Within PBEsol, the (010) Cs2BaCd2Te4 surface (space group C2/m, #12) (slab thickness = 9.4 Å) is found to have a theoretical energy band gap of 1.08 eV. Within HSE06, the (10-11) WPd4 surface (space group R-3m, #166) (slab thickness = 9.5 Å) is found to have a theoretical energy band gap of 0.00 eV. NdRh2Ge2 (space group I4/mmm, #139) was studied in PBEsol+SOC, where its theoretical energy band gap equals 0.00 eV. Within PBEsol, Ag3TeSe3Cl (space group R3m, #160) is found to have a theoretical energy band gap of 0.75 eV.